Computed values

clean tantalum (110) surface, ordered monolayer of the carboxylic acid C13H23F3O2 (R-COOH → RCOO* + ½ H2, R = 12,12,12-trifluorododecyl), 3.72 molecules per nm², 2 per cell; optB88-vdW on rev-vdW-DF2 geometries (remark: not checked against measurements; a carboxylate has bent over, and binds through its carbon too); reaction energy per molecule (from the uncoated surface and the gas, negative if favourable): -4.92 eV
In-Zn-O in the amorphous phase (In:Zn at. ratio 1:3), O atom (bonded to 3 In and 1 Zn; 3.00 Å from the defect) at an O vacancy holding one H (charge -1; as H on metal; the missing O was bonded to 1 In and 3 Zn; nearest metals Zn at 1.9 Å, Zn at 2.0 Å, Zn at 2.1 Å, In at 2.2 Å and Zn at 3.1 Å); r2SCAN meta-GGA (remark: such values missed their lab check; a learned potential made the glass; it may ionize in a larger cell; metals trap two of the electrons, and in HSE06 such forms are almost never as stable as charge +1); quadrupole coupling C_Q of ¹⁷O: -0.92 MHz; field-gradient asymmetry η: 0.82
amorphous SiO2 with 4.1 Si-CH3 per nm², etch step (*O)2Si(CH3)2 + HF(g) + NH3(g) → (*O)SiF(CH3)2 + *OH + NH3(g) (HF breaking the Si-O back bond, with NH3 as the proton's relay), at the Si that starts bonded to O at 1.64, O at 1.65, C at 1.84 and C at 1.85 Å, whose 1.64 Å bond breaks, 1.45 nm² cell; HSE06-D3(BJ)//r2SCAN+rVV10 (remark: r2SCAN+rVV10 missed its lab check on barriers; may include the release of crowding strain; one patch of a glass that a learned potential made; one site of one small amorphous model); activation barrier (from the adsorbed state): 1.01 eV; transition-state energy (relative to the separated reactants): -0.20 eV; reverse barrier (from the adsorbed products): 0.81 eV
the reaction Rh(CH3C(O)CHC(CH2)O)(cod)* → Rh(cod)* + CH3C(O)CHC(CH2)O* on Rh(100), cod: 1,5-cyclooctadiene; harmonic transition-state theory on rev-vdW-DF2 (remark: this method missed its lab check on barriers; the saddle has no imaginary mode on a rigid slab; the barrier may be too low, as DFT didn't follow the whole path); log10 of the backward rate constant in s⁻¹ (300 °C, per site at unit coverages): 6.2